We ran RPBE on a (10-1)-oriented surface of Ta4Nb2C5 (C2/m) and found that its hydrogen adsorption energy calculated with the RPBE functional is -0.29 eV.

We ran DFT-r2SCAN on a N interstitial in CoNi2 (Immm) and found that its interstitial nitrogen binding energy is -0.97 eV, its partial atomic volume of a single added N atom is 7.2 Å³ and its N-induced change in net cell magnetic moment (one atom added) is -1.3 μ_B.

When rock-salt barium monotelluride (Fm-3m) is calculated with DFT-HSE06, the calculated minimum direct energy gap is 2.71 eV.

We ran an optimally tuned hybrid (PBE-based, with a spin-orbit correction) on KLi2As (Pmmn) and found that its calculated lowest direct band gap minus fundamental band gap from the optimally tuned hybrid is 0.00 eV.

When Ti2Be17 (R-3m) is calculated with DFT-r2SCAN, the E_f is -0.21 eV/atom.

When a (001)-oriented surface of ErB2C2 (P4/mbm) is calculated with DFT-r2SCAN, the workfunction is 3.45 eV.

We ran DFT (LDA) on Hg8Bi (P-1) and found that its calculated bandgap is 0.00 eV.

We ran DFT-HSE06 on KGaH4P4O14 (P-1) and found that its calculated minimum direct energy gap is 7.61 eV.

We ran DFT-HSE06 on Ca2La2MgTi3O12 (P1) and found that its calculated minimum direct energy gap is 3.81 eV.

When Cu at the Mg position in Ag2MgSiTe4 (I-42m) is calculated with the study of a defect (r2SCAN+rVV10, against HSE06's band edges), the ΔH_f of the defect at E_F = E_VBM + E_g/2 in its most favorable growth limit is 0.08 eV.

When ordered CuInTe0.5S1.5 (C2) is calculated with DFT-HSE06, the calculated minimum direct energy gap is 1.05 eV and the calculated E_gap with SO coupling is 0.99 eV.

When dilute-limit Cr incorporation in Zr2GaC MAX phase is calculated with DFT (LDA), the ΔH_sol(Cr on Zr site) is 1.01 eV, the Zr-site substitutional solution enthalpy of Cr at solute saturation is 1.01 eV and the misfit volume of substitutional chromium on the zirconium sublattice is -10.4 Å³.

We ran DFT-HSE06 on B2AsP (I-42d) and found that its net spin moment is 0.00 μB/atom.

When Sr3TiO5 (I4/mcm) is calculated with DFT-r2SCAN, the atomic volume is 15.1 Å³ per atom.

When Ni2Rh13 (P-1) is calculated with DFT-r2SCAN, the E_f is 0.02 eV/atom.

We ran DFT-r2SCAN on ZrCo2Si2 (I4/mmm) and found that its current spin polarization P (majority minus minority) is 0.00 %, its minimum directional plasma frequency is 3.76 eV, its maximum plasma frequency over all directions is 5.58 eV, its ρλ product is 12.9 10⁻¹⁶ Ω m², its ρλ along the best axis is 8.7 10⁻¹⁶ Ω m² and its worst-axis ρλ product is 17.0 10⁻¹⁶ Ω m².